First-principles data

According to LDA, WO2 (Fm-3m, cubic) (-0.5% (001) biaxial strain) has a DOS within ~0.2 eV of E_F of 1.335 states/eV per atom, a mean Fermi speed of 2.143 10⁵ m/s, an E(ε) − E(0) of -0.064 meV/atom and a ⟨σ_∥⟩ (tension positive) of 0.237 GPa. At the HSE06+D3(BJ) level, Ti2WMoS2Se6 (Pmm2, orthorhombic) (+2% (010) biaxial strain) shows a calculated band gap of 0.00 eV. At the r2SCAN+D3(BJ) level, Sn3GeS2Se6 (P3m1) (-0.8% biaxial strain in the (0001) plane) shows a strain perpendicular to the (0001) plane of 0.648 %. At the MACE-MPA-0 (machine-learned potential) level, NbCoGe (P4/nmm) (remark: without LO-TO splitting) shows a top zone-centre optical mode of 276 cm^-1. At the SG4 level, Lu5C (R-3m, rhombohedral) shows a cell volume per atom of 24.2 A^3/atom. At the HISS level, ZrWMo2Si8 (P4/mmm, tetragonal) shows a lowest Γ-point phonon frequency excluding acoustic modes (imaginary reported as negative) of 107.9 cm^-1. According to PBEsol, MgCd4SeTe4 (Imm2, orthorhombic) (remark: without LO-TO splitting) has a top zone-centre optical mode of 272 cm^-1. At the r²SCAN level, Cs2ThBr5I (I4mm, tetragonal) (uniaxial [100] strain of -1.6%) shows a cell volume per atom of 41.9 A^3/atom. At the PBEsol level, NbV2Rh3 (P4/mmm) shows a cell volume per atom of 13.9 A^3/atom. At the PBEsol level, Ta2NbWRu2 (Cmmm, orthorhombic) shows a v_L (polycrystal) of 5.247 km s⁻¹, a shear sound speed (polycrystalline) of 2.657 km s⁻¹ and a θ_D^el of 353.4 K. At the PET-OMat-S (machine-learned potential) level, CdSn3Se4 (P4/mmm, tetragonal) (strained +4.5% in shear between [100] and [001]) (remark: without LO-TO splitting) shows a top zone-centre optical mode of 140 cm^-1. At the MACE-MPA-0 (machine-learned potential) level, Ca3Pd2Au (P4/mmm, tetragonal) shows a B_0 of 53 GPa. At the HISS level, NiGe (P4/nmm, tetragonal) (-1.5% (110) biaxial strain) (remark: without LO-TO splitting) shows a top zone-centre optical mode of 313 cm^-1. At the SCAN level, Rh2AgSn (Fm-3m, cubic) shows a DOS within ~0.2 eV of E_F of 0.395 states/eV per atom and a mean Fermi speed of 5.306 10⁵ m/s. According to PBEsol+D3, ordered BaI0.5Br1.5 (P-4m2, tetragonal) has a maximum zone-centre phonon frequency ω_max of the modelled cell of 114.3 cm^-1 and a mixing enthalpy with respect to Fm-3m BaI2 and Fm-3m BaBr2 of 18.88 meV/atom. According to PBEsol, TaPt2 (Immm) (+3.6% shear strain between [100] and [010]) has a calculated band gap of 0.00 eV.